HSE06 run on Ti3Co in Imm2, #44, (100) facet, 7.1 Å film (remark: doubtful: it includes the strain energy of another functional's geometry) finished: specific surface energy = 2.27 J m-2
vdW-DF2 run on CdBeHg2Te4 in I-42m finished: volume per atom = 35.6 Å3/atom
HSE06 run on GeF2 in P212121, #19 finished: calculated largest gap near EF = 5.190 eV, calculated HOMO-LUMO gap = 5.190 eV
r2SCAN run on Hf4CN in Cmmm, #65, (010) facet, 11.3 Å film finished: DOS within ~0.2 eV of EF = 0.643 states/eV per atom
PBEsol run on Mo12Co3Ir in Fm-3, #202 finished: calculated band gap = 0.00 eV
r2SCAN run on RbBrF6 in R-3m, (11-20) surface, 3.9 Å film finished: calculated smallest valence-to-conduction band gap at the same k-point = 3.957 eV
r2SCAN run on PtAuCuIn in I-4m2, #119, (100) facet, 6.0 Å film (remark: doubtful) finished: DOS within ~0.2 eV of EF = 0.425 states/eV per atom
PBEsol+DMFT run on Co6NiGe4 in P3m1, #156, neutral Co vacancy (site 5 of 6), 33-atom cell finished: largest persistent d-electron local moment in the paramagnet = 0.562 μ_B, maximum equal-time d-shell moment = 1.508 μ_B
BEEF-vdW run on MgNi5P2 in Immm, (010) surface, 15.9 Å film finished: workfunction = 4.33 eV
r2SCAN run on Co2AlSi2 in P-3m1, In substituting for Al, 1 in 9 finished: ΔE_sub = 2.20 eV
AM05 run on SnSiGe2 in Cm, neutral Sn-on-Si antisite (site 2 of 4), 32-atom cell, from the pure elements (remark: doubtful: it includes the strain energy of another functional's geometry) finished: defect formation energy = 0.10 eV
PBEsol run on La2YLuO6 in P21/c, #14 finished: G_VRH = 67.42 GPa, Young's modulus (Voigt–Reuss–Hill average) = 175.8 GPa, Hill-averaged Poisson ratio = 0.304
HSEsol run on TiCoSi4 in R-3m finished: DOS within ~0.2 eV of EF = 0.228 states/eV per atom
r2SCAN+SOC run on Ti4GaGe7 in C2, #5, neutral Ge vacancy (site 2 of 5), 48-atom cell, from the pure elements (remark: doubtful: it includes the strain energy of another functional's geometry) finished: defect formation energy = 0.91 eV
HSEsol run on ZrMo2Se4Te2 in Cm, #8, two-dimensional crystal, 2 layers finished: DOS within ~0.2 eV of EF = 0.255 states/eV per atom
r2SCAN run on Pd7BiAs2 in Fmmm, #69, substitutional Ag on the Pd site (4-fold site), 1 in 21 finished: ΔE_sub = 0.99 eV